* Pb adatom on bare GaN(10-10): r²SCAN+rVV10 nearest-neighbour distance to N at the saddle point for the most facile hop 2.31 angstrom, Δz from the clean surface's topmost atom, at the saddle point of the hop with the lowest activation energy 1.88 angstrom, net Bader charge at the saddle point of the lowest-energy hopping path 0.54 e, magnitude of the Hirshfeld atomic spin population N↑ − N↓ of the adatom at the easiest hop's saddle point 0.01 Bohr magnetons
* single Sb adatom on θ-TaN(0001), with a full layer of NH in the places of the next N: rev-vdW-DF2 (remark: an idealized termination) nearest-neighbour distance to N at the saddle point for the most facile hop 2.09 angstrom, Δz from the clean surface's topmost atom, at the saddle point of the hop with the lowest activation energy 0.62 angstrom, net Bader charge at the saddle point of the lowest-energy hopping path 1.09 e, magnitude of the Hirshfeld atomic spin population N↑ − N↓ of the adatom at the easiest hop's saddle point 0.34 Bohr magnetons